Computed values

Q: What does r²SCAN give for LaAg2 (P6/mmm)?
A: The average net Bader charge per La atom is 1.47 e and the average net Bader charge per Ag atom is -0.74 e.

Task: estimate the r²SCAN result for Sc2MnFeSi2C (Cm).
Answer: normalized volume derivative of the magnetic moment, (V/M)(dM/dV) 2.59 and bulk modulus (K) 123 GPa

Q: What does r2SCAN+rVV10 give for Tl2HgNpI6 (R3)?
A: The saturation magnetic polarisation J_s is 0.075 T.

Q: What does r2SCAN+rVV10 give for RbInTe (Cmcm)?
A: The NN In–In separation is 2.93 Å, the minimum indium–tellurium bond distance d_min is 2.96 Å and the minimum rubidium–tellurium bond distance d_min is 3.61 Å.

Task: estimate the r²SCAN result for InTa2S4 (Imm2).
Answer: average imaginary part of the interband relative permittivity (800–2500 nm) 4.6

Task: estimate the r²SCAN result for NbPd6Bi (P4/mmm).
Answer: 4d orbital population per Nb atom (occupied states) 3.9, DOS-weighted average of E − E_F over occupied Nb 4d states -3.50 eV, 4d orbital population per Pd atom (occupied states) 9.3, DOS-weighted average of E − E_F over occupied Pd 4d states -3.32 eV, 6s orbital population per Bi atom (occupied states) 1.7 and DOS-weighted average of E − E_F over occupied Bi 6s states -11.46 eV

Task: estimate the r²SCAN result for Ca2Ir3PtGa4 (P-4m2).
Answer: second-order elastic constant C11 174 GPa, second-order elastic constant C12 88.4 GPa, second-order elastic constant C13 121 GPa, second-order elastic constant C33 188 GPa, second-order elastic constant C44 34.9 GPa and second-order elastic constant C66 42.9 GPa

Q: What does r²SCAN give for Rb2WMoN4 (I-4)?
A: The saturation magnetic polarisation J_s is 0.035 T and the P(E_F) is -14 %.